Task: estimate the r2SCAN+rVV10 result for (Al + Ta)-doped rutile TiO₂ (8-f.u. cell, Ti sites substituted with 1 Al and 1 Ta) (lowest-energy config. found, (110) film strained to match RuO₂, s.g. Cm) (remark: not checked against measurements; for one orientation of the dopants).
Answer: maximum oxygen offset with respect to its site in the ideal structure 0.07 Å

Task: estimate the r²SCAN result for 4H-SiC (P63mc) with P on 2.78% of the Si sites (1.3×10²¹ cm⁻³) (periodic array of neutral dopants, site beside 4 C (quasi-cubic), at the undoped r2SCAN lattice, site symmetry 3m, no spin-orbit coupling) (remark: not checked against measurements; another form is close in energy, and other methods may prefer it; the Fermi level is uncertain).
Answer: height of the Fermi level above the conduction band bottom 0.364 eV

Task: estimate the r2SCAN + Boltzmann transport with a constant mean free path result for intermetallic NbRh₃ (No. 194) (after r2SCAN structural relaxation) (remark: this method missed its lab check; may not be converged).
Answer: low-field ordinary Hall constant at 295 K for a field applied along the a direction (positive if hole-like) 1.04 ×10⁻¹⁰ m³/C, normal Hall coefficient at 295 K in a weak magnetic field parallel to c (negative for n-type conduction) 2.95 ×10⁻¹⁰ m³/C and ordinary Hall coefficient R_0 in the weak-field limit at 295 K, averaged over directions (negative for electron-like carriers) 1.68 ×10⁻¹⁰ m³/C

Task: estimate the ωB97M-V//ωB97X-D3(BJ) result for the gas-phase dissociative electron attachment e⁻ + Ge(CH2tBu)Cl3 → Ge(CH2tBu)Cl2⁻ + Cl (remark: not checked against measurements).
Answer: thermochemical onset at 0 K 1.08 eV

Q: What does r²SCAN give for a single layer of SnS-type SnSe (ε_xx = ε_yy = +2%, geometry optimized from a polar structure) (remark: not checked against measurements)?
A: The σ_AC (2D stress along armchair, positive for tension) is 0.57 N/m and the σ_zigzag (2D, tension positive) is 1.00 N/m.

Q: What does r2SCAN+rVV10 give for polar o-phase (Pca21) ZrO₂ containing uncompensated O vacancies at a site concentration of 3.12% ((111) layer strained +2% along both in-plane axes, Zr₃₂O₆₂ cell, single ferroelectric domain, long axis labeled 1, polarized along axis 3 relative to the fluorite structure) (remark: not checked against measurements)?
A: The effective thin-film piezoelectric coefficient d33,f (substrate-clamped, along the surface normal) is -0.93 pm/V.

Task: estimate the PBEsol result for C impurity at the Sigma 11 (113) symmetric tilt boundary about [1-10] in fcc Rh (A = 0.84 nm² per solute) (remark: only its sign in r2SCAN was checked against measurements).
Answer: Δ(2γ_int) per solute atom in the Rice-Wang model, solute at its most stable site on either fracture surface (negative = embrittling) -0.73 eV

Task: estimate the HSE06 result for intermetallic Ti₂Pd₃ (No. 63) (structure relaxed with r2SCAN, axes chosen so that a > b > c).
Answer: ballistic conductance per unit area across the (001) plane 0.460 ×10¹⁵ S/m², ballistic conductance per unit area across the (100) plane 0.335 ×10¹⁵ S/m², ballistic conductance per unit area across the (010) plane 0.455 ×10¹⁵ S/m², ballistic conductance per unit area across the (110) plane 0.446 ×10¹⁵ S/m², ballistic conductance per unit area across the (101) plane 0.453 ×10¹⁵ S/m² and ballistic conductance per unit area across the (011) plane 0.463 ×10¹⁵ S/m²

Q: What does collision-limit rate theory on r2SCAN-D4//ωB97X-D3(BJ) give for the gas-phase ligand substitution of ZrF₄ with SiH₃N(CH₃)₂, giving Zr(N(CH₃)₂)F₃ and releasing SiH₃F (remark: not checked against measurements; no saddle was found, and the real rate may be far lower; a second search found a slower path, over a saddle)?
A: The upper-bound log₁₀[k_∞(100 °C)/(cm³ molec⁻¹ s⁻¹)] is -12.3, the upper-bound log₁₀[k_∞(200 °C)/(cm³ molec⁻¹ s⁻¹)] is -11.6, the upper-bound log₁₀[k_∞(300 °C)/(cm³ molec⁻¹ s⁻¹)] is -11.2 and the upper-bound log₁₀[k_∞(400 °C)/(cm³ molec⁻¹ s⁻¹)] is -10.9.

Task: estimate the r2SCAN+rVV10 result for the band of the Si-Cl stretch of Cl bonded to Si (one mode per cell) at the reacting site before the step H(g) + Cl* → HCl(g) (at a surface Si atom) on Si(001)(2×1)-Cl (2.4 nm² supercell) (remark: not checked against measurements; this method's intensities are noisy on Si and Ge, and weak ones by twofold or more).
Answer: per-cell infrared absorption intensity for light polarized normal to the surface 13 km/mol

Q: What does r²SCAN give for an O atom (bonded to 3 In; 2.87 Å from the defect) at interstitial H (charge -1; as H on metal; nearest metals Ga at 1.7 Å, Zn at 1.8 Å, Ga at 2.9 Å, Zn at 2.9 Å and Ga at 3.2 Å) in amorphous InGaZnO₄ (remark: not checked against measurements; a learned potential made the glass; usually not the lowest form at this charge; without the cell's charged background, about 0.2 eV higher per unit of positive charge; with the core hole its sign may differ)?
A: The initial-state O 1s core-level binding energy shift relative to the O average in the defect-free film is -0.05 eV and the initial-state O 1s core-level shift (CLS) from the same atom's binding energy in the pristine structure is 0.06 eV.

Q: What does PBEsol give for non-polar orthorhombic (Pbcn) HfO2 with Sc on 3.12% of the cation sites and F on 1.56% of the anion sites (stress-free, one quasi-random Hf31ScO63F cell) (remark: not checked against measurements)?
A: The smallest pseudocubic lattice constant is 4.904 Å, the second-longest pseudocubic lattice parameter is 5.202 Å and the longest pseudocubic lattice constant is 5.716 Å.

Task: estimate the HSE06 result for Au incorporated on the Hf sublattice in monoclinic hafnium(IV) oxide (total spin moment of 1 μB in the -4 charge state and 0 μB in the -5 charge state) (remark: it has rearranged away from the named sites; one charge is never the lowest (negative U); an unsure charge correction; the host also self-traps holes; such barriers missed their lab check, and real ones can be far lower).
Answer: Marcus hole-capture barrier, q = -5 1.62 eV

Task: estimate the HSE06 on r2SCAN geometries result for an O atom (bonded to 1 In and 2 Ga; to 3 Ga without the defect; 4.00 Å from the defect) at interstitial H (charge -1; as a hydroxyl; nearest metals Ga at 2.5 Å, Ga at 2.5 Å, Ga at 2.7 Å, Ga at 3.0 Å and Ga at 3.1 Å) in amorphous In-Ga oxide (In:Ga = 1:5) (remark: such values missed their lab check; a learned potential made the glass; metals trap two of the electrons, and in HSE06 such forms are almost never as stable as charge +1; includes a lasting rearrangement of the glass).
Answer: ¹⁷O quadrupole coupling constant (C_Q) -4.34 MHz

Task: estimate the DD-r2SCAN result for Ti on Ga's site in wurtzite GaN (P63mc) (in its lowest form at each charge) (remark: not checked against measurements).
Answer: Ω_rel for q = +1 with E_F at the valence-band maximum 1.9 Å3, relaxation volume at charge +1, Fermi level at the bottom of the conduction band 7.9 Å3, dΔE_f/dε for (001) in-plane biaxial strain (positive in tension), q = +1, ε_F = 0 at the VBM -86 meV/% and strain derivative of the defect formation energy under uniaxial tension along [100], charge state +1, Fermi level at the VBM -29 meV/%

Task: estimate the optB88-vdW//rev-vdW-DF2 result for CH3NNH adsorbed on Pt(111) (remark: the same calculation in rev-vdW-DF2 missed its lab check).
Answer: adsorbate binding energy (negative = attractive) -1.61 eV and reaction energy to form it from the gases CH₄, NH₃ and H₂ 2.10 eV

Q: What does ωB97M(2)//PBE0-D3(BJ) give for the gas-phase reaction GaH2(iBu) → GaH3 + Me2C=CH2 (remark: not checked against measurements)?
A: The ΔH(298 K) of reaction is 96.0 kJ mol⁻¹.

Task: estimate the r²SCAN result for the intrinsic stacking fault (ISF) on (111) in boron nitride (No. 216) (3% tensile strain normal to the plane, including the work done against the constant normal stress, periodic repeat of 49 Å) (remark: not checked against measurements; a shift away from the gap comes only from the repetition).
Answer: calculated band gap reduction -0.003 eV, ΔE_v relative to the perfect crystal 0.032 eV and E_CBM − E_CBM(perfect crystal) 0.036 eV

Q: What does r²SCAN give for an O atom (bonded to 1 Ga and 2 Zn; 3.91 Å from the defect) at an O vacancy (charge 0; the missing O was bonded to 1 Ga and 2 Zn; nearest metals Ga at 1.6 Å, Zn at 1.6 Å, Zn at 1.7 Å, Zn at 3.2 Å and Ga at 3.3 Å) in amorphous Ga-Zn-O with Ga:Zn = 1:5 (remark: not checked against measurements; a learned potential made the glass; with the core hole its sign may differ)?
A: The initial-state O 1s core-level binding energy shift relative to the O average in the defect-free film is 0.06 eV and the initial-state O 1s core-level shift (CLS) from the same atom's binding energy in the pristine structure is 0.03 eV.

Q: What does r²SCAN give for Ir on Al's site in alpha-Al2O3 (R-3c) (net spin 1 μB at charge -1 and 2 μB at charge -2) (remark: one charge is never the lowest (negative U); the spin is unsure; such values missed their lab check)?
A: The Franck–Condon shift d_FC in charge state -1, from the geometry of charge state -2 is 1.80 eV, the mean number of phonons emitted (Huang–Rhys factor) on relaxing in charge state -1 from the charge -2 geometry is 39, the ħΩ (charge -1, -1/-2 configuration coordinate) is 40 meV, the ħΩ (charge -2, -1/-2 configuration coordinate) is 34 meV and the emission FWHM at 0 K for hole capture in charge state -2 is 0.67 eV.

Q: What does ωB97M-V//ωB97X-D3(BJ) give for the dissociation of gaseous MoO(OH)₂⁺ into Mo(OH)₂ and O⁺ (remark: not checked against measurements)?
A: The E_diss at 0 K is 12.41 eV.

Q: What does HSE06-D3(BJ)//r2SCAN+rVV10 with a CCSD(T) cluster correction give for the etch step (*NH)(*O)2SiF + HF(g) + H2O(g) → (*NH)(*O)SiF2 + *OH + H2O(g) (HF breaking the Si-O back bond, with H2O as the proton's relay; NH in place of one of the site's O neighbours) on hydroxylated (101) face of α-cristobalite (SiO₂) bearing 4.9 Q³ silanols per nm² (1.63 nm² supercell) (remark: r2SCAN+rVV10 missed its lab check on barriers; a better way to the gas may need less)?
A: The overall activation barrier including desorption (largest uphill energy difference from any state to a later one) is 1.35 eV.

Q: What does r²SCAN give for O interstitial in amorphous In-Ga-Zn-O (In:Ga:Zn = 1:3:2) (at a site where it rests at charge 0 as a peroxide ion, with O bonded to Ga at 1.87 Å, Zn at 2.05 Å, and O bonded to Zn at 2.07 Å, In at 2.14 Å, Fermi level at the conduction band minimum, against ½O2) (remark: a learned potential made the glass; not checked against measurements, and a related check on crystals missed; a single hole may be bound too weakly; one site in one model; a lower form of another sort isn't counted)?
A: The formation energy at charge -1 is 0.19 eV.

Q: What does r²SCAN give for wurtzite GaN alloyed with Zn and Zr at 16.7% and 16.7% of the cation sites, respectively ((0001) film, 0% epitaxial strain, one Ga₃₂Zn₈Zr₈N₄₈ SQS supercell, single-domain state) (remark: the same calculation in r2SCAN+rVV10 missed its lab check)?
A: The effective thin-film piezoelectric coefficient d33,f (substrate-clamped, along the surface normal) is 6.24 pm/V.

Q: What does optB88-vdW//r2SCAN+rVV10 give for MoCl5 adsorbed on a full inhibitor layer of methanesulfonic acid (bound by MeSO3H → CH3SO3* + ½ H2; 5.9 per nm²), less one molecule per cell, on bare Mo(110) (1.54 nm² cell) (remark: not checked against measurements; the adsorbed precursor is ionized, so this holds only at about one per cell; the reference layer relaxed to a lower form)?
A: The non-dissociative adsorption energy (negative if bound) is -2.69 eV.

Q: What does r2SCAN+rVV10 give for a t-Hf₀.₅Zr₀.₅O₂ (112) slab in vacuum (P42/nmc, 8 cation layers) (hkl relative to a 3.6 Å × 3.6 Å × 5.2 Å cell, alternating Hf and Zr cation planes, each surface covered with 3 HF per 37 Å² cell) (remark: not checked against measurements; it may have no barrier to the lower form; only metastable)?
A: The distance between cation planes 1 and 2, counting inward from the surface (average of top and bottom faces) is 1.714 Å, the distance between cation planes 2 and 3, counting inward from the surface (average of top and bottom faces) is 1.913 Å, the distance between cation planes 3 and 4, counting inward from the surface (average of top and bottom faces) is 1.801 Å and the distance between cation planes 4 and 5, counting inward from the surface (average of top and bottom faces) is 1.837 Å.

Task: estimate the RPBE on r2SCAN geometries result for Cu substituting for Rh at the (110) antiphase boundary in rhodium aluminide (No. 221) (fault vector 1/2[1-11], slid laterally off the ideal configuration) (remark: not checked against measurements).
Answer: E_seg at the site nearest the fault plane, negative for binding -0.729 eV

Q: What does rev-vdW-DF2 give for a stack of two identically oriented GaSe monolayers with a lateral offset midway between those of AbbA BccB and AbbA CaaC (atomic planes listed from the bottom, A/B/C for anions and a/b/c for cations) (remark: not checked against measurements; sensitive to the choice of valence shells)?
A: The total energy minus that of the AbbA BccB stacking sequence is 14.39 meV per unit cell and the interlayer gap Δz between the interfacial atomic planes is 3.332 Å.

Task: estimate the DD-RSH-CAM result for Al on Sc's site in cubic Sc2O3 (Ia-3) (on the 8a site with 6 O neighbours at a mean 2.12 Å) (remark: the carriers may be the host's own; a charge may not be stable; the host's gap may be too wide).
Answer: (+2/0) charge transition level above the VBM 1.41 eV and (+2/0) charge transition level below the CBM 5.86 eV

Q: What does r2SCAN-D4//PBE0-D3(BJ) give for the gas-phase reaction PH2(NEtMe) → PH3 + MeN=CHMe (remark: not checked against measurements)?
A: The enthalpy of activation, ΔH‡, at T = 298 K for one step is 305.6 kJ mol⁻¹.

Task: estimate the HSE06 result for substitutional La on the Zr site in the TiN(111)/orthorhombic Hf₀.₅Zr₀.₅O₂/TiN(111) stack with 5.6 extra O atoms per nm² (2.9 Å from the electrode's outer plane at interface 2, at a site bonded to 6 O, 6.3×10¹³ per cm²) (remark: one site in one model; run without spin; only its sign was checked against measurements).
Answer: change in the barrier to electrons at the gate electrode (positive when the effective work function goes up) 0.16 eV

Q: What does LAK on r2SCAN geometries give for an O atom (bonded to 1 In and 2 Ga; to 2 In and 2 Ga without the defect; 3.51 Å from the defect) at interstitial H (charge -1; as H on metal; nearest metals Ga at 1.7 Å, Ga at 2.2 Å, In at 2.3 Å, In at 2.9 Å and Ga at 3.1 Å) in amorphous In-Ga-O with In:Ga = 1:1 (remark: such values missed their lab check; a learned potential made the glass; usually not the lowest form at this charge; includes a lasting rearrangement of the glass)?
A: The ¹⁷O quadrupole coupling constant (C_Q) is 4.35 MHz.